Calculated properties

Crystal  Symmetry  Theory  Formation energy [eV/atom]
ThAu2Sn  Fm-3m  r²SCAN  -0.66